{"compound": "TaNbMoCr", "space_group": "F-43m", "system": "(110) slab, 8.9 Å film", "method": "r2SCAN", "theoretical energy band gap [eV]": 0.00}
{"compound": "Sc3AgRh2Ge3", "space_group": "Amm2", "method": "optB86b-vdW", "theoretical energy band gap [eV]": 0.00}
{"compound": "CaY2As2", "space_group": "P4/mbm", "system": "(100) surface, 11.6 Å film", "method": "HSE06", "theoretical energy band gap [eV]": 0.00}
{"compound": "hexagonal BaBr2", "system": "(10-10) slab, 7.3 Å film", "method": "evGW0@r²SCAN", "theoretical energy band gap [eV]": 7.99}
{"compound": "Ir5Pt", "space_group": "Cmmm", "system": "(100) slab, 3.8 Å film", "method": "HSEsol", "theoretical energy band gap [eV]": 0.00}
{"compound": "CsHIF7", "space_group": "P-1", "system": "(010) slab, 15.5 Å film", "method": "HSEsol+SOC", "theoretical energy band gap [eV]": 5.95}
{"compound": "InBiS2", "space_group": "R-3m", "method": "r2SCAN", "theoretical energy band gap [eV]": 0.00}
{"compound": "Cd2SnPbP4", "space_group": "I-4", "method": "HSEsol", "theoretical energy band gap [eV]": 0.67}
{"compound": "YI3", "space_group": "R-3", "system": "nanosheet, 2 layers", "method": "HSE06+D3", "theoretical energy band gap [eV]": 4.03}
{"compound": "HgTl2PbBr4", "space_group": "C2/m", "method": "MS2", "theoretical energy band gap [eV]": 1.94}
{"compound": "Ta2NiSi2", "space_group": "C2/m", "system": "(001) slab, 8.0 Å film", "method": "HSE06", "theoretical energy band gap [eV]": 0.00}
{"compound": "Y6Ga2Al", "space_group": "P-62m", "method": "HSE12s", "theoretical energy band gap [eV]": 0.00}
{"compound": "Ca3As2P", "space_group": "P-62m", "method": "PBEsol", "theoretical energy band gap [eV]": 0.00}
{"compound": "LaRu2GeN", "space_group": "Cmcm", "method": "HSE06", "theoretical energy band gap [eV]": 0.00}
{"compound": "TaNbWRu", "space_group": "F-43m", "system": "(110) slab, 4.5 Å film", "method": "r2SCAN", "theoretical energy band gap [eV]": 0.00}
{"compound": "Fe3Ni2Cu", "space_group": "C2", "method": "HSE06", "theoretical energy band gap [eV]": 0.00}
{"compound": "SrSnS2", "space_group": "Pmn21", "system": "(110) surface, 11.7 Å film", "method": "HSE12", "theoretical energy band gap [eV]": 1.06}
{"compound": "AlB3P2As2", "space_group": "P3m1", "system": "(11-20) slab, 8.4 Å film", "method": "r2SCAN", "theoretical energy band gap [eV]": 0.61}
{"compound": "Te3P4", "space_group": "C2/m", "method": "HSE06+D3(BJ)", "theoretical energy band gap [eV]": 0.00}
{"compound": "Ta2W", "space_group": "I4/mmm", "system": "(001) slab, 4.9 Å film", "method": "r2SCAN", "theoretical energy band gap [eV]": 0.00}
{"compound": "Mn3N", "system": "(11-20)-oriented film, about 8 Å thick, with Re for the outermost Mn", "method": "HISS", "theoretical energy band gap [eV]": 0.00}
{"compound": "LiSr4B3N6", "space_group": "Im-3m", "method": "BLYP", "theoretical energy band gap [eV]": 2.26}
{"compound": "MgMnBi2S4Cl2", "space_group": "C2/m", "method": "r²SCAN+rVV10", "remark": "not the ground state", "theoretical energy band gap [eV]": 1.64}
{"compound": "InSiTeS2", "system": "nanosheet", "method": "GW (G₀W₀@r²SCAN)", "theoretical energy band gap [eV]": 3.06}
{"compound": "RuH", "space_group": "Fm-3m", "system": "(110) slab, 5.6 Å film", "method": "HSE06", "theoretical energy band gap [eV]": 0.00}
{"compound": "CaYSeS", "space_group": "R3m", "method": "LDA", "theoretical energy band gap [eV]": 0.00}
{"compound": "Ta3Pd", "space_group": "Cmmm", "system": "(100) surface, 10.3 Å film", "method": "HSE06", "theoretical energy band gap [eV]": 0.00}
{"compound": "RbAgO2", "space_group": "Cmcm", "method": "LDA", "theoretical energy band gap [eV]": 1.10}
{"compound": "K2AuAgO4", "space_group": "Amm2", "system": "(010) surface, 4.3 Å film", "method": "HSEsol", "theoretical energy band gap [eV]": 2.49}
{"compound": "La2Ni2Ga", "space_group": "Cmmm", "system": "(110) slab, 11.3 Å film", "method": "HSE06", "theoretical energy band gap [eV]": 0.00}
{"compound": "V4CrMn", "space_group": "P4/mmm", "system": "(110) slab, 8.1 Å film", "method": "HSE06", "theoretical energy band gap [eV]": 0.00}
{"compound": "Rh3PtAl4", "space_group": "P4/mmm", "system": "(110) slab, 6.2 Å film", "method": "HSE06", "theoretical energy band gap [eV]": 0.00}